Simulation summary

the In2CuSe3Cl (010) surface [Cm] (t_film = 8.2 Å) was studied in PBEsol, where its calculated smallest direct gap equals 0.480 eV.
the GaTi3C (100) surface [P4/mbm] (t_film = 11.6 Å) was studied in LDA, where its work function equals 2.61 eV.
Within PBEsol+DMFT, the AlTiZr2 (110) surface [Fm-3m] (t_film = 4.8 Å) is found to have a calculated band gap of 0.00 eV.
Within r2SCAN, Co2RhNiMg4Sb4 [I222] is found to have a density of 6.404 g/cm³, a mean distance to the nearest neighbour of 2.642 Å, a lattice constant a of 5.999 Å, a lattice constant b of 6.033 Å, a lattice constant c of 12.38 Å and a mean distance from Rh to its 12 nearest neighbours of 2.806 Å.
Sn2AuNi2 [P3m1] was studied in HSEsol, where its density of states within about 0.4 eV of the Fermi level equals 0.284 states/eV per atom.
Neutral Zr on the Pt site (Zr_Pt) in PtZrS3Se [P3m1] (24 atoms per supercell) was studied in HSE06+D3, where its calculated widest gap near the Fermi level equals 1.081 eV and its calculated gap between filled and empty levels equals 1.081 eV.
B4P2AsSb [R3m] was studied in r2SCAN+D4, where its volume equals 13.6 Å³ per atom.
In3Pd2PtY3 [P-62m] was studied in MACE-MPA-0 (machine-learned potential), where its formation energy equals -0.88 eV per atom.
Al5N4P [Imm2] was studied in PET-OMat-S (machine-learned potential), where its shear modulus (Hill average) equals 97.16 GPa, its Young's modulus (Hill average) equals 241.3 GPa, its highest zone-centre vibration of the computed cell equals 729.7 cm⁻¹, its Poisson's ratio (Hill average) equals 0.242, its Vickers hardness (empirical estimate) equals 14.67 GPa and its longitudinal speed of sound in a polycrystal equals 9.690 km/s.
Within HSE06, the (110) surface of ZrAu2Al [Fm-3m] (4.6 Å film) is found to have a density of states within about 0.2 eV of the Fermi level of 0.550 states/eV per atom.
A Ti-on-Sr substitution (Ti_Sr) in tetragonal strontium hafnate [I4/mcm] (1 out of 8) was studied in mBJ, where its net spin moment of the cell equals 2 μB and its largest spin moment on one atom equals 1.777 μB.
A neutral vacancy on the Au sublattice (V_Au) (site 4 of 4) in In2AgAu9 [P4/mmm] (24 atoms per supercell) was studied in r2SCAN, where its mean outward shift of the defect site's first shell of neighbours equals -0.051 Å and its largest shift of a host atom equals 0.139 Å.
barium metatantalate [P-31m] was studied in AM05, where its calculated smallest direct gap equals 4.388 eV. As measured, BaTa2O6 (tetragonal, P4/mbm) has a band gap of 3.8 eV.
ZnCr2C [R-3m] was studied in MACE-MPA-0 (machine-learned potential), where its lowest optical phonon at the zone centre (negative if imaginary) equals 111.5 cm⁻¹.
The (110) surface of TaRu2In [P4/mmm] (6.7 Å film) was studied in HSE06, where its calculated band gap equals 0.00 eV.
the Pt2Rh7 (0001) surface [P-31m] (t_film = 19.8 Å) was studied in PET-MAD-S 1.6 (machine-learned potential), where its surface energy equals 2.43 J/m².
Ti2PtAl3 [Cmmm] was studied in r2SCAN, where its density of states within about 0.4 eV of the Fermi level equals 0.581 states/eV per atom.
ordered Mg0.75Zn0.25Te [Cm] was studied in LDA (remark: doubtful: it includes the strain energy of another functional's geometry), where its formation energy equals -0.71 eV per atom.
A thin (110)-oriented layer of Al3Ni2Mn (approximately 8 Å thick, with In on the outermost Al sites) was studied in HSEsol, where its net magnetic moment equals 0.49 μB per atom.
Within r2SCAN, a Ta-on-Nb substitution (Ta_Nb) in Zn3NbZr4 [P4/mmm] (1 out of 4) is found to have a substitution energy of 0.16 eV.
GaAl2Ag3S6 [P31m] was studied in r2SCAN, where its shear modulus (Hill average) equals 31.18 GPa, its Young's modulus (Hill average) equals 82.78 GPa, its energy of mixing from AgAlS2 and AgGaS2 in the P3m1 structure equals 1.703 meV/atom, its Poisson's ratio (Hill average) equals 0.327, its longitudinal speed of sound in a polycrystal equals 5.037 km/s and its transverse speed of sound in a polycrystal equals 2.552 km/s.
The (100) surface of BaPdGeSi2 [I4mm] (8.8 Å film) was studied in LDA (remark: doubtful), where its density of states within about 0.2 eV of the Fermi level equals 0.396 states/eV per atom.
Pd3Fr2Te4 [Fmmm] was studied in r2SCAN, where its calculated band gap equals 0.86 eV.
the Pd8Mg (100) surface [I4/mmm] (t_film = 4.1 Å) was studied in PET-OMAD-S (machine-learned potential), where its surface energy equals 1.93 J/m².